Simulation summary

An ordered monolayer of the amine C8H19N (R-NH2 → RNH2*, R = octyl) on clean silver (111) surface (5.56 molecules/nm², 2 per cell) was studied in rev-vdW-DF2 (remark: not checked against measurements; not every molecule is bonded to the surface), where its average reaction energy per adsorbate (uncoated surface and gas as reference, negative = favourable) equals -1.14 eV and its SAM formation energy per area vs the unfunctionalized surface and gas-phase precursor (favorable when negative) equals -6.3 eV/nm².

An ordered monolayer of the phosphonic acid C8H19O3P (R-PO(OH)2 → RPO3* + H2, R = octyl) on adsorbate-free NiAl(110) (3.46 molecules/nm², 2 per cell) was studied in optB88-vdW on rev-vdW-DF2 geometries (remark: not checked against measurements; the molecules pull a cation off the surface, and may etch it), where its average reaction energy per adsorbate (uncoated surface and gas as reference, negative = favourable) equals -3.94 eV.

An ordered monolayer of the aminosilane C14H16F17NSi (O-H* + R-SiMe2(NMe2) → O-SiMe2R* + HNMe2, R = 1H,1H,2H,2H-perfluorodecyl) on Si(111), with one OH on each top Si atom (3.13 molecules/nm², 2 per cell) was studied in optB88-vdW on rev-vdW-DF2 geometries (remark: not checked against measurements), where its average reaction energy per adsorbate (uncoated surface and gas as reference, negative = favourable) equals -1.56 eV.

Within r²SCAN+rVV10 on rev-vdW-DF2 geometries, an ordered monolayer of the aminosilane C15H33NSi (O-H* + R-SiMe2(NMe2) → O-SiMe2R* + HNMe2, R = undec-10-enyl) on 4H-SiC(0001), with one OH on each top Si atom (2.44 molecules/nm², 1 per cell) (remark: not checked against measurements; on the hexagonally stacked one of this polytype's two terraces) is found to have an average reaction energy per adsorbate (uncoated surface and gas as reference, negative = favourable) of -0.85 eV.

An ordered monolayer of the sulfonic acid C10H5F17O3S (R-SO3H → RSO3* + H*, R = 1H,1H,2H,2H-perfluorodecyl, H* on a surface anion) on rutile GeO2, clean (110) surface (3.74 molecules/nm², 2 per cell) was studied in BEEF-vdW on rev-vdW-DF2 geometries (remark: not checked against measurements; sensitive to the slab's thickness), where its average reaction energy per adsorbate (uncoated surface and gas as reference, negative = favourable) equals -2.27 eV.

Within optB88-vdW on rev-vdW-DF2 geometries, an ordered monolayer of the carboxylic acid C12H24O3 (R-COOH → RCOO* + ½ H2, R = 11-hydroxyundecyl) on clean gold (111) surface (5.49 molecules/nm², 2 per cell) (remark: not checked against measurements; without the herringbone reconstruction) is found to have an average reaction energy per adsorbate (uncoated surface and gas as reference, negative = favourable) of -1.27 eV.

An ordered monolayer of the amine C4H11N (R-NH2 → RNH2*, R = butyl) on adsorbate-free AlN(10-10) (3.24 molecules/nm², 1 per cell) was studied in BEEF-vdW on rev-vdW-DF2 geometries (remark: not checked against measurements; protons moved, so the layer isn't quite the equation's product), where its average reaction energy per adsorbate (uncoated surface and gas as reference, negative = favourable) equals -2.51 eV.

An ordered monolayer of the phosphonic acid C11H23O3P (R-PO(OH)2 → RPO3H* + H*, R = undec-10-enyl, H* on a surface anion) on bare (001) surface of the monoclinic polymorph of HfO2 (2.53 molecules/nm², 2 per cell) was studied in BEEF-vdW on rev-vdW-DF2 geometries (remark: not checked against measurements; the surface may rebuild to a lower form; protons moved, so the layer isn't quite the equation's product; includes a rearrangement of the surface), where its average reaction energy per adsorbate (uncoated surface and gas as reference, negative = favourable) equals -3.46 eV.

Within r²SCAN+rVV10 on rev-vdW-DF2 geometries, an ordered monolayer of the thiol C8H18S (R-SH → RS* + ½ H2, R = octyl) on clean nickel (111) surface (4.81 molecules/nm², 1 per cell) (remark: not checked against measurements) is found to have an average reaction energy per adsorbate (uncoated surface and gas as reference, negative = favourable) of -2.38 eV and a work function Φ of the uncoated substrate of 5.00 eV.

Within BEEF-vdW on rev-vdW-DF2 geometries, an ordered monolayer of the amine C12H27N (R-NH2 → RNH2*, R = dodecyl) on bare α-Al2O3(1-102) (2.74 molecules per nm², 2 per cell) (remark: not checked against measurements) is found to have an average reaction energy per adsorbate (uncoated surface and gas as reference, negative = favourable) of -2.12 eV.

An ordered monolayer of the sulfonic acid C6H6O3S (R-SO3H → RSO3* + ½ H2, R = phenyl) on clean aluminum (111) surface (3.63 molecules/nm², 1 per cell) was studied in r²SCAN+rVV10 on rev-vdW-DF2 geometries (remark: not checked against measurements; a thicker slab binds a little more weakly), where its average reaction energy per adsorbate (uncoated surface and gas as reference, negative = favourable) equals -2.25 eV.

An ordered monolayer of the carboxylic acid C7H6O2 (R-COOH → RCOO* + H*, R = phenyl, H* on a surface anion) on bare tetragonal SrTiO3(001), SrO-ended (2.2 molecules/nm², 2 per cell) was studied in rev-vdW-DF2 (remark: not checked against measurements), where its average reaction energy per adsorbate (uncoated surface and gas as reference, negative = favourable) equals -2.67 eV and its SAM formation energy per area vs the unfunctionalized surface and gas-phase precursor (favorable when negative) equals -5.9 eV/nm².

An ordered monolayer of the amine C12H27N (R-NH2 → RNH2*, R = dodecyl) on bare monoclinic ZrO2(001) (3.73 molecules per nm², 1 per cell) was studied in optB88-vdW on rev-vdW-DF2 geometries (remark: not checked against measurements; the surface may rebuild to a lower form), where its average reaction energy per adsorbate (uncoated surface and gas as reference, negative = favourable) equals -2.84 eV.

Within r²SCAN+rVV10 on rev-vdW-DF2 geometries, an ordered monolayer of the carboxylic acid C9H18O2 (R-COOH → RCOO* + H*, R = octyl, H* on a surface anion) on clean wurtzite ZnO(10-10) slab (3.98 molecules/nm², 2 per cell) (remark: not checked against measurements) is found to have an average reaction energy per adsorbate (uncoated surface and gas as reference, negative = favourable) of -2.80 eV.

Within r²SCAN+rVV10 on rev-vdW-DF2 geometries, an ordered monolayer of the carboxylic acid C13H10O2 (R-COOH → RCOO* + ½ H2, R = biphenyl-4-yl) on clean cobalt (0001) surface (3.81 molecules/nm², 2 per cell) (remark: not checked against measurements) is found to have an average reaction energy per adsorbate (uncoated surface and gas as reference, negative = favourable) of -1.76 eV and a work function Φ of the uncoated substrate of 5.12 eV.

An ordered monolayer of the amine C10H6F17N (R-NH2 → RNH2*, R = 1H,1H,2H,2H-perfluorodecyl) on rutile SnO2, clean (110) surface (3.11 molecules/nm², 2 per cell) was studied in r²SCAN+rVV10 on rev-vdW-DF2 geometries (remark: not checked against measurements; sensitive to the slab's thickness), where its average reaction energy per adsorbate (uncoated surface and gas as reference, negative = favourable) equals -2.75 eV.